DFT (LDA) gives tetragonal Hg<sub>2</sub>PoTe (P4/mmm, No. 123) (uniaxial strain ∥ [110]: +3%) a lowest ω<sub>opt</sub>(Γ) (< 0 if imaginary) of 10.70 cm-1.
MACE-MPA-0 (machine-learned potential) gives trigonal Ag<sub>2</sub>Co<sub>2</sub>TiSe<sub>6</sub> (P-31m, No. 162) a lowest ω<sub>opt</sub>(Γ) (< 0 if imaginary) of -49.98 cm-1.
HSE12s predicts that tetragonal ZrRu<sub>2</sub>N (P4/nmm, No. 129) (remark: doubtful) has a lowest ω<sub>opt</sub>(Γ) (< 0 if imaginary) of -68.21 cm-1.
GAM gives tetragonal Au<sub>2</sub>NiSn (P4/mmm, No. 123) a lowest ω<sub>opt</sub>(Γ) (< 0 if imaginary) of 71.11 cm-1.
SevenNet-0 (machine-learned potential) predicts that SrGeF6 (R-3) has a lowest ω<sub>opt</sub>(Γ) (< 0 if imaginary) of 71.66 cm-1.
PET-MAD-S 1.6 (machine-learned potential) predicts that rhombohedral Nb<sub>2</sub>Zr<sub>2</sub>CN<sub>3</sub> (R-3m, No. 166) has a lowest ω<sub>opt</sub>(Γ) (< 0 if imaginary) of 106.5 cm-1.
DFT (r2SCAN) gives orthorhombic MgHgSeTe (Pmm2, No. 25) (in the CdHgSeTe lattice) a lowest ω<sub>opt</sub>(Γ) (< 0 if imaginary) of 27.18 cm-1.
vdW-DF2 predicts that hcp lutecium (uniaxial strain ∥ [11-20]: +0.75%) has a lowest ω<sub>opt</sub>(Γ) (< 0 if imaginary) of 68.15 cm-1.
DFT-PBEsol predicts that monoclinic La<sub>3</sub>Ru<sub>2</sub>Zn<sub>4</sub> (C2/m, No. 12) has a lowest ω<sub>opt</sub>(Γ) (< 0 if imaginary) of 26.37 cm-1.
PET-OMAD-S (machine-learned potential) gives hexagonal SrRh<sub>6</sub>Sn<sub>3</sub>P (P-6m2, No. 187) a lowest ω<sub>opt</sub>(Γ) (< 0 if imaginary) of 85.87 cm-1.
DFT-PBEsol predicts that orthorhombic Ni<sub>2</sub>Ag<sub>2</sub>Sn<sub>3</sub> (Amm2, No. 38) has a lowest ω<sub>opt</sub>(Γ) (< 0 if imaginary) of 36.92 cm-1.
HSE06+D3(BJ) predicts that C18Br6 (Fdd2) (at 3 GPa) has a lowest ω<sub>opt</sub>(Γ) (< 0 if imaginary) of 21.62 cm-1.